isolated neutral C–Ar diatomic system, pair potential normalized to the Coulomb repulsion of the bare nuclei, lowest electronic state obtained by scalar-relativistic r2SCAN (remark: not checked against measurements) => screening function (0.8 Å apart) 0.0382, screening function (0.9 Å apart) 0.0256, screening function (1 Å apart) 0.0170, screening function (1.1 Å apart) 0.0113, screening function (1.2 Å apart) 0.00753, screening function (1.3 Å apart) 0.00510